First-principles data

crystal & symmetry & case & functional & work function Φ [eV] \\
\hline
LiTaCoGa & F-43m & (110) surface, 10.3 Å film & r2SCAN+rVV10 & 3.52 \\